[DFT (r2SCAN)] monoclinic HfO₂ (P2₁/c), (Si_Hf–La_Hf) defect complex (remark: some electrons of La_Hf–Si_Hf(-3) may be the host's own; some electrons of Si_Hf(-2) may be the host's own): pairing energy for (La_Hf–Si_Hf) (q = -3) formed from La_Hf (q = -1) + Si_Hf (q = -2) (positive means attraction) = 0.03 eV